Crystal	Space group	System	Functional	Calculated lowest direct bandgap [eV]	experimental value
Al1 N1	-	(10$\bar{1}$0) plane strained biaxially by -3.6%, remaining dimensions unchanged	HSE	6.208	unstrained Al1 N1 (hexagonal, P63mc): band gap 6.0 eV
InSi2HS	P3m1	-	DFT-LDA	1.516	-
I4 In2 Sn1	C2/m	under 2 GPa	r2SCANh+SOC	0.931	-
As2 Hf1 Ir2 Zr1	P$\bar{4}$m2	-	HSE	0.699	-